DFT results

Compound & Space group & Case & Method & Remark & Result \\
\hline
cluster of 5 Ir atoms on Mo(110) & - & most stable configuration found, no reaction with the surface & RPBE & the same calculation in r2SCAN+rVV10 missed its lab check & Eb/n relative to isolated adatoms (positive = attractive) 0.16 eV; reaction energy for cluster(N) → cluster(N−1) + isolated adatom, all adsorbed 0.32 eV; energy per atom relative to the bulk metal -0.32 eV; per-atom atomisation energy of the adsorbed cluster into gas-phase atoms, leaving the clean slab 6.85 eV; E_3 + E_2 − EN (adsorbed clusters, N the total number of atoms) 0.63 eV \\
structural model 3 of SiO₂ on (001)-oriented Si & - & O atom (bonded to 2 Si at 1.65 to 1.66 Å with an angle of 156°; 1.9 Å from the defect's centre; at the interface) at a Si vacancy (charge 0; 0.6 Å into the Si from the interface) in a stack & HSE06 ΔSCF & atoms' shifts narrowly missed their lab check; one small model of the interface; includes a wider rearrangement of the stack; atoms move off their sites & oxygen 1s binding energy minus its average over the interior of the amorphous SiO₂ lacking the defect -1.06 eV \\
polar orthorhombic ZrO₂ (space group 29) with cation-site Mg at 9.38% and compensating O vacancies on 4.69% of the O sublattice & - & fully relaxed, single Zr₂₉Mg₃O₆₁ SQS & r2SCAN & not checked against measurements; a more distorted form of the stress-free polar phase is lower & Hill bulk modulus, BH 181 GPa; polycrystalline shear modulus in the Hill approximation 83 GPa \\
F interstitial in amorphous InGaZnO₄ & - & at a site where it rests at charge -1 as a fluoride ion, with F bonded to Ga at 2.02 Å, In at 2.22 Å, Zn at 2.29 Å, Fermi level at the conduction band minimum, against ½F2 & HSE06 & a learned potential made the glass; not checked against measurements; one site in one model & formation energy in charge state -1 -2.71 eV \\
atomic H on the Ru(10-10) surface & - & 1.4 H atoms/nm², most stable site & rev-vdW-DF2 & this method missed its lab check on pure metals & E_ads(H) vs. ½ H₂(g) (exothermic if < 0) -0.56 eV \\
SiC & P6₃mc, hexagonal & (0001) SF with the Zhdanov sequence (4,2), 4H polytype, Zhdanov notation read towards the Si face & r2SCAN & - & excess volume per unit fault area, ΔV/A -0.008 Å; change in electron potential energy across the fault in the direction of the cation face -0.128 eV \\
diamond cubic Si & Fd3̄m, cubic & Al-In pair (Al(Si)–In(Si)), charge -1, spin 1/2, about C3v symmetry, nucleus: Si with 4 Si at 2.34 to 2.36 Å, 6.17 Å from the atom with the most spin, mean of 3 alike & r2SCAN on HSE06 geometries & - & spin density integrated over the atom's Voronoi cell 0.026 electrons \\
gaseous GaEtCl2 & - & - & PBE0-D3(BJ) & - & R(Ga-C), central atom-ligand 1.943 Å; R(Ga-Cl), central atom-ligand 2.134 Å; central Ga atomic charge from intrinsic atomic orbitals 0.85 e; QTAIM charge on the central Ga 1.46 e \\
diamond(111), with one H on each top C atom & - & recoil ejection of CH from the surface, 0.88 nm² cell, 0 K, one simulation of a 15.74 eV kick along the outward normal to the whole CH unit, which is anchored by 3 C-C bonds and whose C sits 1.10 Å below the top atom & r2SCAN molecular dynamics & - & Δz(CH, t = 3.66 fs) 0.530 Å; Δz(CH, t = 8.2 fs) 1.04 Å; Δz(CH, t = 15.63 fs) 1.55 Å; Δz(CH, t = 26.13 fs) 2.01 Å; Δz(CH, t = 38.13 fs) 2.52 Å; Δz(CH, t = 50.13 fs) 3.06 Å \\
Al3Ir & P63/mmc & Ir on Al's site paired with one Al vacancy & RPBE & the same calculation in r2SCAN missed its lab check on diffusion in compounds; a lower path may exist; a lower form of the defect may exist; the crystal distorts easily, so it may depend on the cell & activation energy for migration within the ab plane 0.94 eV; migration energy in the basal plane, referenced to the lowest-energy metastable state on the migration path 0.50 eV; Em along c 2.14 eV \\
gaseous Hf(SiH3)Cl3 & - & name: trichloro(silyl)hafnium & ωB97X-D3(BJ) & - & ZPE 0.756 eV; min. harmonic vib. freq. 69 1/cm; maximum harmonic wavenumber ν̃_max 2224 1/cm \\
alpha-quartz SiO2 & P3221 & B on Si's site next to a vacancy of O, charge 0, spin 1/2, about C1 symmetry, nucleus: Si with 3 O at 1.62 to 1.63 Å, with the most spin & HSE06 & the isotropic part lacks core polarization & ²⁹Si principal hyperfine coupling constant (smallest in magnitude) -1109 MHz; ²⁹Si A-tensor principal component of second-largest magnitude -1109 MHz; largest-magnitude principal component of A(²⁹Si) -1283 MHz \\
Au₄Lu & I4/m, tetragonal & after r2SCAN structural relaxation & PBEsol & - & Sharvin conductance per unit area through the (001) plane 0.447 ×10¹⁵ S/m²; Sharvin conductance per unit area through the (100) plane 0.439 ×10¹⁵ S/m²; Sharvin conductance per unit area through the (110) plane 0.447 ×10¹⁵ S/m²; Sharvin conductance per unit area through the (101) plane 0.470 ×10¹⁵ S/m²; Sharvin conductance per unit area through the (111) plane 0.476 ×10¹⁵ S/m² \\
AlH(CH₃)Cl* → AlH(CH₃)* + Cl* on Al/Ir-terminated IrAl(110) & - & - & rev-vdW-DF2 & this method missed its lab check & energy of the activated complex relative to the reactant in the gas phase -2.81 eV \\
tetragonal (P42/nmc) ZrO2 with La on 6.25% of the cation sites and Ta on 6.25% of the cation sites & - & clamped to the polar phase's (001) plane at +2% biaxial strain, in its own lowest orientation, one quasi-random Zr28La2Ta2O64 cell & r2SCAN+rVV10 & the tetragonal cell is distorted, and is tetragonal only on average & cell volume per cation 35.57 Å3; average in-plane stress (positive = tensile, negative = compressive) 5.3 GPa \\
gas-phase reaction LaI3 + H2O → LaI2(OH) + HI & - & - & transition-state theory on ωB97M-V//PBE0-D3(BJ) & not checked against measurements; the saddle lies below the separated products; the reactants first form a complex; the barrier from the reactants' complex may be much higher & log10 of the reaction frequency per molecule (s⁻¹) in 100 Pa of co-reactant at 200 °C 5.0; log10 of the reaction frequency per molecule (s⁻¹) in 100 Pa of co-reactant at 300 °C 4.8; log10 of the reaction frequency per molecule (s⁻¹) in 100 Pa of co-reactant at 400 °C 4.7 \\
polar orthorhombic (Pca21) Hf0.5Zr0.5O2 with Cr on 6.25% of the cation sites and compensating vacancies on 1.56% of the O sites & - & stress-free, one quasi-random Hf15Zr15Cr2O63 cell, single domain, axis 1 the long one and 3 along the polarization as counted from fluorite & r2SCAN+rVV10 & not checked against measurements & e33 -1.60 C/m2; e31 -1.34 C/m2; e32 -1.40 C/m2; e15 -0.21 C/m2; e24 0.60 C/m2 \\
gaseous Ni(EtCp)F & - & name: (ethylcyclopentadienyl)fluoronickel & binary-encounter-Bethe (BEB) theory on Hartree-Fock orbitals with an ωB97M-V threshold & not checked against measurements; its ionization threshold is unsure; Hartree-Fock's electronic state may differ from DFT's & total electron-impact ionization cross section at 70 eV 17.7 Å²; total electron-impact ionization cross section at 100 eV 17.8 Å²; total electron-impact ionization cross section at 200 eV 15.0 Å²; total electron-impact ionization cross section at 500 eV 9.36 Å²; total electron-impact ionization cross section at 1000 eV 5.84 Å² \\
heavily titanium-doped ZnO (P63mc, 6.25% of the zinc replaced, 2.6×10²¹ dopant atoms/cm³) & - & ordered array of charge-neutral dopants, undoped r2SCAN cell parameters, dopant point group 3m & r2SCAN & not checked against measurements & mean Ti nearest-neighbour bond length 1.932 Å; smallest first-neighbour distance around titanium 1.931 Å; max. Ti NN distance 1.934 Å; displacement of the Ti atom from its ideal lattice site 0.06 Å; spin magnetic moment per dopant atom 0.92 μB; average first-shell distance around the replaced atom in the undoped lattice 1.973 Å \\
bare (110) face of tungsten & - & reaction HfI4 → HfI3* + I* at a full inhibitor layer of butylphosphonic acid (bound by BuPO3H2 → PC4H10O3* + ½ H2; 5.4 per nm²), surface cell area 1.48 nm², p = 10 Pa & transition-state theory on r2SCAN+rVV10 & not checked against measurements; from a constrained structure, not a true saddle; with estimated vibrations & log10(ν / s⁻¹) of the reaction out of the adsorbed state at 250 °C 12.1; common logarithm of the forward reaction rate coefficient (per second, from the adsorbed state) at 250 °C -65.0 \\
ferroelectric TaLiO₃ & - & N-for-O substitution & r2SCAN with HSE06 band edges & an unsure finite-size correction; the host's gap is unsure; this method missed its lab check & trap level Et − Ev (5+/4+) 1.46 eV; trap depth Ec − Et (5+/4+) 3.97 eV \\
an adatom of F on the Se face on free-standing monolayer MoSSe (Janus 2H) & - & - & r2SCAN+rVV10 & such values missed their lab check & trap level Et − Ev (+/0) 0.07 eV; trap depth Ec − Et (+/0) 1.60 eV; CTL (+1/0) w.r.t. vacuum -5.81 eV; trap level Et − Ev (0/-) 0.64 eV; trap depth Ec − Et (0/-) 1.03 eV; CTL (0/-1) w.r.t. vacuum -5.24 eV \\
gaseous gallium trifluoride (GaF3) & - & Ga atom (bonded to 3 F), molecule in vacuo & r2SCAN ΔSCF on r2SCAN+rVV10 geometries & its lab check passed, but lacked some of these elements & Ga 2p3/2 XPS chemical shift vs. Ga bonded to 3 C in gas-phase TMGa 3.95 eV; initial-state part of the Ga 2p3/2 shift (relative to Ga bonded to 3 C in gaseous GaMe3) 2.13 eV; final-state (screening) part of the Ga 2p3/2 shift (relative to Ga bonded to 3 C in gaseous GaMe3) 1.82 eV \\
the gas-phase dissociative ionization e⁻ + SbMe3 → SbMe2 + CH3⁺ + 2 e⁻ & - & - & r2SCAN-D4//ωB97X-D3(BJ) & not checked against measurements & thermodynamic energy threshold E_thr at 0 K 12.44 eV \\